1. NH3 on ethylbenzene-modified Mo(110) (1.1 ethylbenzene molecules nm⁻²), 1.75 nm² cell, PhEt: ethylbenzene: rev-vdW-DF2 (remark: this method missed its lab check on clean surfaces; the clean surface's cell may differ in width) E_ads − E_ads(clean surface), positive if weaker 0.10 eV
2. H2 adsorbed on Ru(0001) precovered with 1.3 PhEt per nm², 1.59 nm² cell, PhEt: ethylbenzene: RPBE//rev-vdW-DF2 (remark: the same calculation in rev-vdW-DF2 missed its lab check on clean surfaces; it may split as it lands; the clean surface's cell may differ in width) E_ads − E_ads(clean surface), positive if weaker 0.04 eV
3. Rh(acac)(cod) adsorbed on Rh(111) precovered with 10.2 Si per nm², 1.57 nm² cell, acac: acetylacetonate, cod: 1,5-cyclooctadiene: RPBE//rev-vdW-DF2 (remark: the same calculation in rev-vdW-DF2 missed its lab check on clean surfaces; a bond is so stretched that an adsorbate may be little more than its pieces; an adsorbed state may be short-lived; it binds differently on the clean surface) E_ads − E_ads(clean surface), positive if weaker -1.84 eV
4. Al(CH3)3 adsorbed on Al-terminated θ-CuAl2(001) precovered with 1.6 dmap per nm², 1.83 nm² cell, dmap: 1-dimethylamino-2-propoxide: optB88-vdW//rev-vdW-DF2 (remark: the same calculation in rev-vdW-DF2 missed its lab check on clean surfaces; the clean surface's cell may differ in width) E_ads − E_ads(clean surface), positive if weaker -0.10 eV
5. Ir(EtCp)(chd) adsorbed on Ir(211) precovered with 1.6 (EtCp) per nm², 1.82 nm² cell, chd: 1,3-cyclohexadiene: RPBE//rev-vdW-DF2 (remark: the same calculation in rev-vdW-DF2 missed its lab check on clean surfaces; it binds differently on the clean surface) E_ads − E_ads(clean surface), positive if weaker 3.08 eV
6. SiH2Cl2 adsorbed on the Co/Si-terminated (100) surface of CoSi precovered with Co at 20.5 nm⁻², 1.17 nm² cell: rev-vdW-DF2 (remark: this method missed its lab check on clean surfaces; it may split as it lands; an adsorbed state may be short-lived; it binds differently on the clean surface) E_ads − E_ads(clean surface), positive if weaker 0.99 eV
7. Cp adsorbed on Al/Ni-terminated NiAl(110) precovered with 6.4 Al(CH3) per nm², 0.94 nm² cell: RPBE//rev-vdW-DF2 (remark: the same calculation in rev-vdW-DF2 missed its lab check on clean surfaces; it binds differently on the clean surface) E_ads − E_ads(clean surface), positive if weaker 0.83 eV
8. AlI3 on the Al/Ir-terminated (110) surface of IrAl at an initial Cl coverage of 7.8 atoms nm⁻², 1.02 nm² cell: r²SCAN+rVV10//rev-vdW-DF2 (remark: the same calculation in rev-vdW-DF2 missed its lab check on clean surfaces; the layer rearranges into a higher form than its reference, and a lower one may exist; it may split as it lands; it binds differently on the clean surface) E_ads − E_ads(clean surface), positive if weaker 2.65 eV
9. SiCl2SiCl3 adsorbed on Si-terminated CoSi2(111) precovered with 2.0 Co(Cp) per nm², 1.49 nm² cell: optB88-vdW//rev-vdW-DF2 (remark: the same calculation in rev-vdW-DF2 missed its lab check on clean surfaces; the clean surface's cell may differ in width) E_ads − E_ads(clean surface), positive if weaker -0.47 eV
10. SiH3N(CH3)2 on Ni/Si-terminated NiSi(111) with 1.7 preadsorbed CH2CHCH2 per nm², 1.16 nm² cell: rev-vdW-DF2 (remark: this method missed its lab check on clean surfaces; an adsorbed state may be short-lived; it may split as it lands; it binds differently on the clean surface) E_ads − E_ads(clean surface), positive if weaker 0.29 eV
11. SiH4 adsorbed on the CH3CH(CH3)O-precovered, Si-terminated C54-TiSi2(111) surface (4.4 CH3CH(CH3)O/nm²), 1.36 nm² cell: rev-vdW-DF2 (remark: this method missed its lab check on clean surfaces; the surface itself rearranges; the layer rearranges into a lower form than its reference; an adsorbed state may be short-lived; it may split as it lands; a pose with a barely broken bond is lower; the search may have missed a lower arrangement of the layer) E_ads − E_ads(clean surface), positive if weaker 0.04 eV
12. Ta(CH3O)5(ads) on Al3Ta(110) with Al termination and a precoverage of 17.2 Al/nm², 1.86 nm² cell: RPBE//rev-vdW-DF2 (remark: the same calculation in rev-vdW-DF2 missed its lab check on clean surfaces; an adsorbed state may be short-lived) E_ads − E_ads(clean surface), positive if weaker 1.23 eV
13. SiHCl2 adsorbed on Si-terminated tetragonal MoSi2(112) precovered with 4.0 N(CH3)2 per nm², 1.24 nm² cell: rev-vdW-DF2 (remark: this method missed its lab check on clean surfaces; an adsorbed state may be short-lived) E_ads − E_ads(clean surface), positive if weaker 0.79 eV
14. AlH3(N(CH3)3) adsorbed on Al-terminated RuAl(100) precovered with 2.5 acac per nm², 1.61 nm² cell, acac: acetylacetonate: RPBE//rev-vdW-DF2 (remark: the same calculation in rev-vdW-DF2 missed its lab check on clean surfaces; the clean surface's cell may differ in width) E_ads − E_ads(clean surface), positive if weaker 1.61 eV